First-principles data

With DFT (r2SCAN), we obtain for Sr₅LaMg₆ (Immm) an absorption cross section per unit volume of a small sphere in water from 400 to 700 nm of 32 μm²/μm³ and an absorption cross section per unit volume of a small sphere in water from 700 to 1350 nm of 8.7 μm²/μm³. With DFT (r2SCAN), we obtain for Mo₄SnGeC₂ (P6̄m2) an absorption cross section per unit volume of a small sphere in water from 400 to 700 nm of 15 μm²/μm³ and an absorption cross section per unit volume of a small sphere in water from 700 to 1350 nm of 4.4 μm²/μm³. Calculations on La₆SnAs₂Se₃ (C2/m) with r2SCAN+rVV10 yield an absorption cross section per unit volume of a small sphere in water from 400 to 700 nm of 13 μm²/μm³ and an absorption cross section per unit volume of a small sphere in water from 700 to 1350 nm of 12 μm²/μm³. Calculations on SrAu₂Zn₃ (C2/m) with DFT (r2SCAN) yield an absorption cross section per unit volume of a small sphere in water from 400 to 700 nm of 19 μm²/μm³ and an absorption cross section per unit volume of a small sphere in water from 700 to 1350 nm of 3.1 μm²/μm³. Calculations on MgZn4Sn (F-43m) with DFT (r2SCAN) yield an absorption cross section per unit volume of a small sphere in water from 400 to 700 nm of 3.8 μm²/μm³ and an absorption cross section per unit volume of a small sphere in water from 700 to 1350 nm of 0.97 μm²/μm³. With r2SCAN+rVV10, we obtain for NiAuBi₄ (C2/c) an absorption cross section per unit volume of a small sphere in water from 400 to 700 nm of 10 μm²/μm³ and an absorption cross section per unit volume of a small sphere in water from 700 to 1350 nm of 3.5 μm²/μm³. With DFT (r2SCAN), we obtain for BaGaSi (P6̄m2) an absorption cross section per unit volume of a small sphere in water from 400 to 700 nm of 12 μm²/μm³ and an absorption cross section per unit volume of a small sphere in water from 700 to 1350 nm of 7.6 μm²/μm³. With DFT (r2SCAN), we obtain for Mn₅Al (Cmmm) an absorption cross section per unit volume of a small sphere in water from 400 to 700 nm of 16 μm²/μm³ and an absorption cross section per unit volume of a small sphere in water from 700 to 1350 nm of 5.3 μm²/μm³. With DFT (r2SCAN), we obtain for CaAuGaAl2 (I4mm) an absorption cross section per unit volume of a small sphere in water from 400 to 700 nm of 12 μm²/μm³ and an absorption cross section per unit volume of a small sphere in water from 700 to 1350 nm of 7.0 μm²/μm³. With r2SCAN+rVV10, we obtain for SrNb₃Se₆ (P6₃/mcm) an absorption cross section per unit volume of a small sphere in water from 400 to 700 nm of 8.4 μm²/μm³ and an absorption cross section per unit volume of a small sphere in water from 700 to 1350 nm of 0.35 μm²/μm³. With DFT (r2SCAN), we obtain for SrCu₂ZnAl (Imm2) an absorption cross section per unit volume of a small sphere in water from 400 to 700 nm of 25 μm²/μm³ and an absorption cross section per unit volume of a small sphere in water from 700 to 1350 nm of 3.7 μm²/μm³. Calculations on Y₂Ni₂Te (P6̄m2) with DFT (r2SCAN) yield an absorption cross section per unit volume of a small sphere in water from 400 to 700 nm of 14 μm²/μm³ and an absorption cross section per unit volume of a small sphere in water from 700 to 1350 nm of 6.4 μm²/μm³. Calculations on Sr₂Ag₆GaAl (C2/m) with DFT (r2SCAN) yield an absorption cross section per unit volume of a small sphere in water from 400 to 700 nm of 29 μm²/μm³ and an absorption cross section per unit volume of a small sphere in water from 700 to 1350 nm of 4.9 μm²/μm³. With r2SCAN+rVV10, we obtain for Y₆InTe₅ (C2/m) an absorption cross section per unit volume of a small sphere in water from 400 to 700 nm of 21 μm²/μm³ and an absorption cross section per unit volume of a small sphere in water from 700 to 1350 nm of 13 μm²/μm³. With DFT (r2SCAN), we obtain for Rh2B (Fdd2) an absorption cross section per unit volume of a small sphere in water from 400 to 700 nm of 16 μm²/μm³ and an absorption cross section per unit volume of a small sphere in water from 700 to 1350 nm of 3.9 μm²/μm³. Calculations on Ag2AuF8 (C2/m) with DFT (r2SCAN) yield an absorption cross section per unit volume of a small sphere in water from 400 to 700 nm of 49 μm²/μm³ and an absorption cross section per unit volume of a small sphere in water from 700 to 1350 nm of 9.9 μm²/μm³. With DFT (r2SCAN), we obtain for La3MgAl2O9 (P-3m1) an absorption cross section per unit volume of a small sphere in water from 400 to 700 nm of 0.98 μm²/μm³ and an absorption cross section per unit volume of a small sphere in water from 700 to 1350 nm of 12 μm²/μm³. Calculations on La3Zn2Al9 (Immm) with DFT (r2SCAN) yield an absorption cross section per unit volume of a small sphere in water from 400 to 700 nm of 11 μm²/μm³ and an absorption cross section per unit volume of a small sphere in water from 700 to 1350 nm of 3.9 μm²/μm³. Calculations on NiPd₂Sb₄ (C2/m) with DFT (r2SCAN) yield an absorption cross section per unit volume of a small sphere in water from 400 to 700 nm of 13 μm²/μm³ and an absorption cross section per unit volume of a small sphere in water from 700 to 1350 nm of 4.0 μm²/μm³. With DFT (r2SCAN), we obtain for SrLaY2Ru (P4/mmm) an absorption cross section per unit volume of a small sphere in water from 400 to 700 nm of 16 μm²/μm³ and an absorption cross section per unit volume of a small sphere in water from 700 to 1350 nm of 7.1 μm²/μm³. Calculations on YFe₆Si₆ (P6/mmm) with DFT (r2SCAN) yield an absorption cross section per unit volume of a small sphere in water from 400 to 700 nm of 13 μm²/μm³ and an absorption cross section per unit volume of a small sphere in water from 700 to 1350 nm of 5.1 μm²/μm³. Calculations on ZnGa4Sn (P6/mmm) with DFT (r2SCAN) yield an absorption cross section per unit volume of a small sphere in water from 400 to 700 nm of 3.2 μm²/μm³ and an absorption cross section per unit volume of a small sphere in water from 700 to 1350 nm of 0.77 μm²/μm³. Calculations on NiAlON (P4/nmm) with DFT (r2SCAN) yield an absorption cross section per unit volume of a small sphere in water from 400 to 700 nm of 19 μm²/μm³ and an absorption cross section per unit volume of a small sphere in water from 700 to 1350 nm of 8.0 μm²/μm³. Calculations on Nb₁₄WPd (Cmmm) with DFT (r2SCAN) yield an absorption cross section per unit volume of a small sphere in water from 400 to 700 nm of 12 μm²/μm³ and an absorption cross section per unit volume of a small sphere in water from 700 to 1350 nm of 3.4 μm²/μm³.